Calculated properties

According to r²SCAN molecular dynamics, the recoil ejection of Cl from the surface of initially clean Ru(0001) with 1.3 Cl atoms added per nm² (momentum imparted along the outward normal to the topmost atom, Cl, held to the surface by 3 Cl-Ru bonds, 0.76 nm² surface cell at 0 K) (remark: this method missed its lab check on differences between elements' cohesive energies) has a threshold recoil energy of 3.94 eV and a recoil threshold energy normalised by the frozen-atom removal energy of 1.01. At the r²SCAN molecular dynamics level, the recoil ejection of Cl from the surface of clean Si(100)-p(2×2) (buckled dimers) + 0.8 HCl/nm² (Cl knocked outward at 0° to the surface normal, no atom higher, 1 Cl-Si bond to the substrate, 1.18 nm² supercell at 0 K) (remark: this method missed its lab check on differences between elements' cohesive energies) shows a threshold recoil energy of 4.95 eV and a recoil threshold energy normalised by the frozen-atom removal energy of 1.21. At the r²SCAN molecular dynamics level, the recoil ejection of SiF2 from the surface of H-passivated Si$_{0.5}$Ge$_{0.5}$(100)-2×1 (one H on every dimer atom) after an uptake of 1.6 HF/nm² (kick along the outward normal to the group SiF2 as a whole, which has 1 Si-Si and 1 Si-Ge bonds to the surface and whose Si lies 1.45 Å below the highest atom, 1.22 nm² cell at 0 K) (remark: not checked against measurements; the threshold for a recoil of one of its atoms alone could be quite different) shows a threshold recoil energy of 4.78 eV and a recoil threshold energy normalised by the frozen-atom removal energy of 1.37. At the r²SCAN molecular dynamics level, the recoil ejection of GeCl from the surface of Cl-passivated 2×1 Ge(100) surface with each dimer atom capped by a single Cl (COM kick to GeCl along the outward normal, 3 Ge-Ge bonds to slab, group's Ge at depth 2.03 Å from topmost atom, A$_{cell}$ = 1.28 nm², T = 0 K) (remark: this method missed its lab check on differences between elements' cohesive energies; the threshold for a recoil of one of its atoms alone could be quite different) shows a threshold recoil energy of 6.32 eV and a recoil threshold energy normalised by the frozen-atom removal energy of 1.31. At the r²SCAN molecular dynamics level, the recoil ejection of N from the surface of reorganized amorphous Si$_{3}$N$_{4}$ network with fluorine and NH present (N atom 1.35 Å below the topmost atom, with 3 N-Si bonds to the surface, recoil along the outward surface normal, 1.16 nm² cell, 0 K) (remark: not checked against measurements; a learned potential made the glass) shows a threshold recoil energy of 10.9 eV and a recoil threshold energy normalised by the frozen-atom removal energy of 1.14. At the r²SCAN molecular dynamics level, the recoil ejection of O from the surface of α-quartz SiO2(0001) with 9.7 F per nm² (O atom 1.87 Å below the topmost atom, with 2 O-Si bonds to the surface, recoil along the outward surface normal, 1.44 nm² cell, 0 K) (remark: not checked against measurements) shows a threshold recoil energy of 12.3 eV and a recoil threshold energy normalised by the frozen-atom removal energy of 1.29. According to r²SCAN molecular dynamics, the recoil ejection of F from the surface of fluorinated α-Al2O3(0001), with 15.3 bridging F per nm² (momentum imparted along the outward normal to the topmost atom, F, held to the surface by 2 F-Al bonds, 1.37 nm² surface cell at 0 K) (remark: not checked against measurements) has a threshold recoil energy of 9.23 eV and a recoil threshold energy normalised by the frozen-atom removal energy of 1.18. At the r²SCAN molecular dynamics level, the recoil ejection of N from the surface of bare TiN(100) (kick along the outward normal to the N atom, which has 5 N-Ti bonds to the surface and is outermost, 0.71 nm² cell at 0 K) (remark: not checked against measurements) shows a threshold recoil energy of 9.38 eV and a recoil threshold energy normalised by the frozen-atom removal energy of 1.12. At the r²SCAN molecular dynamics level, the recoil ejection of Cl from the surface of initially clean Cu(111) with 6.1 Cl atoms added per nm² (momentum imparted along the outward normal to the topmost atom, Cl, held to the surface by 3 Cl-Cu bonds, 0.66 nm² surface cell at 0 K) (remark: this method missed its lab check on differences between elements' cohesive energies) shows a threshold recoil energy of 3.65 eV and a recoil threshold energy normalised by the frozen-atom removal energy of 1.05. At the r²SCAN molecular dynamics level, the recoil ejection of Mg from the surface of MgO(100) surface without adsorbates (Mg atom 0.04 Å below the topmost atom, with 5 Mg-O bonds to the surface, recoil along the outward surface normal, 1.41 nm² cell, 0 K) (remark: not checked against measurements) shows a threshold recoil energy of 12.3 eV and a recoil threshold energy normalised by the frozen-atom removal energy of 1.10. At the r²SCAN molecular dynamics level, the recoil ejection of Cl from the surface of amorphous HfO2 with 6.7 OH per nm², then modified (OH replaced by Cl: 0.8 per nm²) (Cl knocked outward at 0° to the surface normal, no atom higher, 1 Cl-Hf bond to the substrate, 1.19 nm² supercell at 0 K) (remark: not checked against measurements; the fragment may still share charge with the slab where its flight was stopped; a learned potential made the glass) shows a threshold recoil energy of 6.27 eV and a recoil threshold energy normalised by the frozen-atom removal energy of 1.09. At the r²SCAN molecular dynamics level, the recoil ejection of P from the surface of GaP(110) surface without adsorbates (P atom 0.01 Å below the topmost atom, with 3 P-Ga bonds to the surface, recoil along the outward surface normal, 1.25 nm² cell, 0 K) (remark: not checked against measurements) shows a threshold recoil energy of 7.73 eV and a recoil threshold energy normalised by the frozen-atom removal energy of 1.24. At the r²SCAN molecular dynamics level, the recoil ejection of F from the surface of initially bare W(110), then modified (added F: 3.5 per nm²) (kick along the outward normal to the F atom, which has 2 F-W bonds to the surface and is outermost, 0.85 nm² cell at 0 K) (remark: this method missed its lab check on differences between elements' cohesive energies) shows a threshold recoil energy of 5.32 eV and a recoil threshold energy normalised by the frozen-atom removal energy of 1.01. According to r²SCAN molecular dynamics, the recoil ejection of Al from the surface of bare Al(100) (kick along the outward normal to the Al atom, which has 8 Al-Al bonds to the surface and is outermost, 1.27 nm² cell at 0 K) (remark: this method missed its lab check on differences between elements' cohesive energies) has a threshold recoil energy of 4.33 eV and a recoil threshold energy normalised by the frozen-atom removal energy of 1.03. At the r²SCAN molecular dynamics level, the recoil ejection of Pd from the surface of bare Pd(110) slab (kick along the outward normal to the Pd atom, which has 7 Pd-Pd bonds to the surface and is outermost, 0.86 nm² cell at 0 K) (remark: this method missed its lab check on differences between elements' cohesive energies; r2SCAN probably overstates the slab's magnetism) shows a threshold recoil energy of 4.89 eV and a recoil threshold energy normalised by the frozen-atom removal energy of 1.07. At the r²SCAN molecular dynamics level, the recoil ejection of Mo from the surface of Mo(110), with half a layer of O in threefold hollows (2×1) (kick along the outward normal to the Mo atom, which has 10 Mo-Mo and 1 Mo-O bonds to the surface and lies 1.20 Å below the highest atom, 1.12 nm² cell at 0 K) (remark: this method missed its lab check on differences between elements' cohesive energies; it probably has to squeeze past another atom) shows a threshold recoil energy of 9.00 eV and a recoil threshold energy normalised by the frozen-atom removal energy of 1.17. According to r²SCAN molecular dynamics, the recoil ejection of CH from the surface of 4H-SiC(000-1), with one H on each top C atom (outward momentum normal to the surface imparted to the entire CH moiety, attached via 3 C–Si bonds with its C lying 1.10 Å beneath the topmost atom, 0.98 nm² simulation cell, 0 K) (remark: not checked against measurements; the threshold for a recoil of one of its atoms alone could be quite different) has a threshold recoil energy of 11.8 eV and a recoil threshold energy normalised by the frozen-atom removal energy of 1.12.